First-principles data

optB88-vdW predicts that a neutral phosphorus vacancy in trigonal Ac2PH2Br (P-3m1) (24-atom cell, from the pure elements) (remark: doubtful: it includes the strain energy of another functional's geometry) has a formation energy of 4.33 eV.